{"formula": "InGaZnO4", "sg": "No. 10", "case": "point defect Ir_{Ga}, cation-ordered cell, M = 1 μB at charge +3, M = 0 μB at charge +2", "xc": "DFT-r2SCAN", "remark": "one charge would lose its carrier to a band; this method missed its lab check", "E(3+/2+) - E_VBM [eV]": -0.45, "E_CBM - E(3+/2+) [eV]": 2.25}
{"formula": "monoclinic ZrO2", "sg": "No. 14", "case": "point defect Va_{Zr}, spin magnetic moments of 1 and 0 μB in charge states -3 and -4, respectively", "xc": "HISS", "remark": "one charge is never the lowest (negative U); this method missed its lab check", "E(3-/4-) - E_VBM [eV]": 2.37, "E_CBM - E(3-/4-) [eV]": 3.76}
{"formula": "wurtzite ZnO", "case": "point defect N_{i}, minimum-energy configuration at every charge state", "xc": "DFT-r2SCAN", "remark": "not checked against measurements", "E(+/0) - E_VBM [eV]": 1.11, "pressure coefficient of ε(+1/0) − EV [meV/GPa]": -20, "d[EC − ε(+1/0)]/dP [meV/GPa]": 30}
{"formula": "YAG (Y3Al5O12)", "sg": "No. 230", "case": "point defect Ru_{Y}", "xc": "DD-RSH-CAM", "remark": "less sure for a partly filled d or f shell; the host's gap may be too wide", "E(2+/+) - E_VBM [eV]": 1.62, "E_CBM - E(2+/+) [eV]": 6.47, "E(+/0) - E_VBM [eV]": 3.14, "E_CBM - E(+/0) [eV]": 4.95, "E(0/-) - E_VBM [eV]": 4.22, "E_CBM - E(0/-) [eV]": 3.87}
{"formula": "zinc-blende GaAs", "case": "B_{Ga}–O_{As}, minimum-energy configuration at every charge state", "xc": "DD-r²SCAN", "E(+/-) - E_VBM [eV]": 0.63, "pressure coefficient of ε(+1/-1) − EV [meV/GPa]": -60, "d[EC − ε(+1/-1)]/dP [meV/GPa]": 174}
{"formula": "rock-salt MgO", "case": "point defect B_{O}", "xc": "DD-RSH-CAM", "remark": "the host's gap may be too wide", "E(4+/3+) - E_VBM [eV]": 3.18, "E_CBM - E(4+/3+) [eV]": 5.35, "E(3+/0) - E_VBM [eV]": 4.95, "E_CBM - E(3+/0) [eV]": 3.58, "E(0/-) - E_VBM [eV]": 6.27, "E_CBM - E(0/-) [eV]": 2.26}
{"formula": "ordered Ga0.125Al0.875N", "sg": "No. 8", "case": "point defect Fe_{i}, alloy with an ordered atomic arrangement", "xc": "DFT-HSE06", "remark": "a lower state may be missing; less sure for a partly filled d or f shell; a charge may not be stable; the host's gap may be too narrow; this method missed its lab check", "E(3+/2+) - E_VBM [eV]": 0.23, "E_CBM - E(3+/2+) [eV]": 5.00, "E(0/2-) - E_VBM [eV]": 5.19, "E_CBM - E(0/2-) [eV]": 0.04}
{"formula": "low quartz (SiO2)", "case": "point defect Pb_{Si}, minimum-energy configuration at every charge state", "xc": "DD-r²SCAN", "remark": "not checked against measurements", "E(0/-) - E_VBM [eV]": 6.54, "pressure coefficient of ε(0/-1) − EV [meV/GPa]": 88, "d[EC − ε(0/-1)]/dP [meV/GPa]": 41}
{"formula": "m-HfO2", "case": "point defect Co_{i}, spin magnetic moments of 1 and 0 μB in charge states 0 and -1, respectively", "xc": "HISS", "remark": "this method missed its lab check", "E(0/-) - E_VBM [eV]": 6.03, "E_CBM - E(0/-) [eV]": 0.54}
{"formula": "Mg interstitial in a-Al2SiO5", "case": "averaged over the lowest-energy site in each cell", "xc": "r²SCAN+rVV10 on r²SCAN geometries", "remark": "not checked against measurements; a learned potential made the glass; a charge between them is left out, as it didn't stay on the guest", "E(2+/0) - E_VBM [eV]": 3.29}
{"formula": "pair of adjacent S vacancies in the same plane of a freestanding puckered GeS monolayer", "xc": "dielectric-dependent range-separated hybrid r²SCAN", "remark": "the defect holds the carrier little better than the perfect sheet does; a charge is only barely stable; such values missed their lab check", "E(2+/+) - E_VBM [eV]": 0.12, "E_CBM - E(2+/+) [eV]": 3.34, "ε(+2/+1) vs. vacuum [eV]": -6.02}
{"formula": "Ni atom adsorbed on the surface of a freestanding 1T-HfS2 monolayer", "xc": "DFT-HSE06", "remark": "such values missed their lab check", "E(2+/+) - E_VBM [eV]": 0.13, "E_CBM - E(2+/+) [eV]": 2.05, "ε(+2/+1) vs. vacuum [eV]": -6.92, "E(+/0) - E_VBM [eV]": 1.34, "E_CBM - E(+/0) [eV]": 0.85, "ε(+1/0) vs. vacuum [eV]": -5.72}